Simulation summary

| compound | space group | case | method | remark | result |
|---|---|---|---|---|---|
| α-tetrathiafulvalene (C₆H₄S₄) | - | 0.5 GPa | HSE06+D3(BJ) | doubtful | electron effective mass m* 1.25 m_e |
| CaScS2 | R-3m | - | LDA | - | electronic density of states near the Fermi level (within about 0.2 eV) 0.386 states/eV per atom; average electron speed at the Fermi level 5.595 10⁵ m/s |
| Sc₆AgTeSe | P-62m | - | HSE06 | - | calculated E_gap 0.00 eV |
| Rh3Co2 | R-3m | - | optPBE-vdW | - | electronic density of states near the Fermi level (within about 0.2 eV) 1.433 states/eV per atom; spin polarisation in the vicinity of the Fermi level -13.97 %; maximum site-projected spin moment 1.732 Bohr magnetons |
| VRh₆In | P4/mmm | - | r2SCAN | - | theoretical density 11.39 g/cc; ⟨d_NN⟩ 2.656 Å; lattice constant a 3.839 Å; cell parameter along the c axis 7.744 Å; mean distance between the rhodium site and the 12 closest atoms 2.723 Å |
| HfAu₄Hg | C2/m | - | PBEsol | - | bulk elastic modulus 138 GPa |
| RbNa₅As₂ | Immm | -1% equibiaxial strain in (010) | PBEsol | - | strain energy per atom 1.008 meV/atom; direction-averaged in-plane stress σ_ip (positive for tension) -0.368 GPa |
| Hf3S5Te | P3m1 | - | r2SCAN+rVV10 | - | volume per atom 23.6 Å³/atom |
| CuPd3Au2Sn8 | Pm | - | PET-OMat-S (machine-learned potential) | - | E_form -0.30 eV atom⁻¹ |
| InCu2SnBi | C2/m | on the lattice of InAu2SnBi | PBEsol | - | calculated E_gap 0.00 eV |
| K4Sn4As2BiSb | I4mm | - | PET-MAD-S 1.6 (machine-learned potential) | - | lowest optical-branch frequency at the BZ center (negative for an imaginary mode) -44.46 1/cm |
| TaMo₃Se₆Te₂ | Cm | -1% uniaxial strain parallel to [100] | HSE06+D3(BJ) | - | electronic density of states near the Fermi level (within about 0.4 eV) 0.282 states/eV per atom |
| Cu3AuSn6 | R-3m | - | HSE06 | - | calculated E_gap 0.00 eV |
| W₂Mo₂SeTe₇ | P3m1 | +2% uniaxial strain parallel to [1-100] | r2SCANh | - | calculated E_gap 0.77 eV |
| KS (dipotassium disulfide) | P6₃/mmc | starting prototype: NiAs | PET-OMat-S (machine-learned potential) | doubtful: it relaxed to a cell whose proportions differ from the given one's by over 8% | volume per atom 32.4 Å³/atom |
| Pt4S | P-421c | - | AM05 | - | electronic density of states near the Fermi level (within about 0.4 eV) 0.627 states/eV per atom |